Simulation summary

crystal  symmetry  system  method  remark  result
reaction Ir(MeCp)(cod)* → Ir(cyclo[CCH2CH2CHCHCH2CH2CH])(MeCp)* + H* on Ir(111) precovered with 5.0 O per nm²  -  1.61 nm² cell, cod: 1,5-cyclooctadiene  r²SCAN+rVV10//rev-vdW-DF2  the same calculation in rev-vdW-DF2 missed its lab check on clean surfaces' barriers; any barrier to entering the layer is left out  TS energy vs. gas-phase reactant -1.04 eV
3C-SiC  F-43m  Cu on C's site, charge +2, 1 unpaired electron, no free-carrier scattering, 1e20 defects/cm³  r²SCAN + T-matrix and Boltzmann transport  this method missed its lab check on dopants that give free carriers; the defect's scattering is probably a little low; leaves out scattering by the defect's spin or reorientation; rough, as its electronic state depends on the k-points  mean phonon relaxation rate due to defect scattering at 2 THz 6.7 ns⁻¹; mean phonon relaxation rate due to defect scattering at 3 THz 240 ns⁻¹; mean phonon relaxation rate due to defect scattering at 4 THz 270 ns⁻¹; mean phonon relaxation rate due to defect scattering at 6 THz 190 ns⁻¹; mean phonon relaxation rate due to defect scattering at 8 THz 170 ns⁻¹; mean phonon relaxation rate due to defect scattering at 12 THz 150 ns⁻¹